Calculated properties

compound  symmetry  case  method  remark  result
Ba3Au2Zn2As4  P-3m1  +3% uniaxial strain along [1-100], other dimensions held  DFT-r2SCAN  -  energy relative to the unstrained structure 7.415 meV per atom; axial stress under uniaxial loading (tensile positive) 2.958 GPa
rhombohedral V3Fe5  R32  -  PET-OMat-S (machine-learned potential)  -  lowest zone-center optical phonon frequency (negative if imaginary) 141.6 cm-1
orthorhombic W3V  Cmmm  -  DFT-r2SCAN  -  ρ 16.38 g cm⁻³; average nearest-neighbor distance 2.663 Å; a-axis length 3.128 Å; cell length b 4.461 Å; c-axis length 8.753 Å; average V-site bond length (14 nearest neighbors) 2.862 Å
tetragonal ordered AlP0.25As0.5Sb0.25  P-4m2  -  DFT-PBEsol  without LO-TO splitting  ω_max(Γ) 408 cm-1